With transition-state theory on rev-vdW-DF2//r2SCAN+rVV10, we obtain for RuO4 adsorbed on a full inhibitor layer of HCOOH (bound by HCOOH + OH* → CHO2* + H2O; 1.4 per nm²), less one molecule per cell, on methylated amorphous SiO2 (a model of SiOCH), with 2.8 Si-CH3 and 1.4 OH per nm² (1.45 nm² cell, gas at 10 Pa) (remark: not checked against measurements; one patch of a glass that a learned potential made; the slab may have a lower form; with estimated vibrations) a log10 of the equilibrium fractional coverage by the intact molecule, ignoring reactions (250 °C) of -8.1.
With transition-state theory on ωB97M-V//r2SCAN+rVV10, we obtain for bis(ethylcyclopentadienyl)ruthenium adsorbed on a full inhibitor layer of CF3COOH (bound by CF3COOH + NH2* → C2O2F3* + NH3; 3.4 per nm²), less one molecule per cell, on amorphous Si3N4 with 4.3 NH2 and 4.3 NH per nm² (1.16 nm² cell, gas at 10 Pa) (remark: not checked against measurements; one patch of a glass that a learned potential made; the slab has a lower form; with estimated vibrations) a log10 of the equilibrium fractional coverage by the intact molecule, ignoring reactions (250 °C) of -5.8.
Calculations on (1,3-cyclohexadiene)(p-cymene)ruthenium adsorbed on a full inhibitor layer of bis(dimethylamino)dimethylsilane (bound by SiMe2(NMe2)2 → SiC6H17N2* + ½ H2; 1.9 per nm²), less one molecule per cell, on clean Ru(0001) (1.57 nm² cell, gas at 10 Pa) with transition-state theory on rev-vdW-DF2//r2SCAN+rVV10 (remark: not checked against measurements; it binds more strongly between the inhibitors; rates may be too high at low temperature; with estimated vibrations) yield a log10 of the equilibrium fractional coverage by the intact molecule, ignoring reactions (250 °C) of -4.3.